| Compound | Symmetry | System | Method | Remark | Result |
|---|---|---|---|---|---|
| P2_1/c Pb2O3 (100) deposited on Fm-3m PbTe (110) | - | - | r²SCAN+rVV10 with HSE06 band edges | this method missed its lab check | conduction-band edge of the film above that of the substrate -0.21 eV |
| MnBe12 | I4/mmm | - | r²SCAN with spin–orbit coupling | - | magnetocrystalline anisotropy energy per unit volume -0.084 MJ/m³; magnetocrystalline anisotropy (MCA) -0.056 meV per magnetic atom |
| V3PdAu | No. 107 | - | DFT-r2SCAN | - | principal EFG component V_zz at the Au site -12.3 ×10²¹ V/m²; EFG asymmetry (Au) 0.00 |
| AgNiSe2 | P63/mmc | - | r²SCAN with spin–orbit coupling | - | magnetocrystalline anisotropy energy per unit volume 0.20 MJ/m³ |
| BaYAuSe3 | Pnma | - | r²SCAN+rVV10 | - | principal EFG component V_zz at the Au site 7.32 ×10²¹ V/m²; EFG asymmetry (Au) 0.18; absolute value of eQV_zz/h at the gold nucleus 96.8 MHz; maximum gold nuclear quadrupole resonance (NQR) frequency 48.7 MHz |
| V2O3 | No. 61 | - | r²SCAN with spin–orbit coupling | - | magnetocrystalline anisotropy energy per unit volume 0.33 MJ/m³; magnetocrystalline anisotropy (MCA) 0.051 meV per magnetic atom |
| MgAuGa5 | No. 123 | 197Au Mössbauer spectrum | DFT-r2SCAN | - | nuclear quadrupole splitting of Au 0.69 mm/s; principal EFG component V_zz at the Au site 6.52 ×10²¹ V/m²; EFG asymmetry (Au) 0.00 |
| CaCoCuGe2 | No. 119 | - | r²SCAN with spin–orbit coupling | - | magnetocrystalline anisotropy energy per unit volume 0.090 MJ/m³; magnetocrystalline anisotropy (MCA) 0.047 meV per magnetic atom |